First-principles data

[DFT (PBEsol)] Ca3Cu2Cd2P4 [P-3m1], constrained to the Ca3Cu2Zn2P4 lattice: elastic stiffness c44 = 52.68 GPa, Hill-averaged Poisson ratio = 0.264, longitudinal acoustic velocity (polycrystalline average) = 5.837 km/s, S-wave velocity of the polycrystalline material = 3.304 km/s, θ_D from the mean sound velocity = 415.7 K
[DFT (PBEsol)] Cu2GeO3 [Cm]: DOS within ~0.4 eV of E_F = 0.377 states/eV per atom
[DFT (PBEsol)] ordered AlP0.4As0.6 [I-4m2]: mean atomic volume = 22 Å³/atom
[PET-OMat-S (machine-learned potential)] XA-type Fe2CoSi, +2% (001) biaxial strain: mean atomic volume = 11 Å³/atom
[mBEEF] LuZn2 [P6/mmm]: mean atomic volume = 19 Å³/atom
[RPA@PBEsol] HfFe4Co [F-43m] (remark: doubtful: it includes the strain energy of another functional's geometry): formation energy from the elements = -0.1 eV/atom
[DFT (PBEsol)] Ru4CoNi3 [Imm2], under an applied pressure of 20 GPa: calculated bandgap = 0.0 eV
[HSE06 hybrid DFT] LaMg5 [F-43m]: bulk modulus K = 36 GPa